{"formula": "Ni2Au3Zn2Ga", "sg": "P4/mmm", "case": "(001) surface", "xc": "DFT (r2SCAN)", "r2SCAN-calculated hydrogen adsorption energy ΔE_H [eV]": 0.07, "r2SCAN-calculated oxygen adsorption energy ΔE_O [eV]": 2.02, "r2SCAN adsorption energy of H relative to that of O [eV]": -1.95}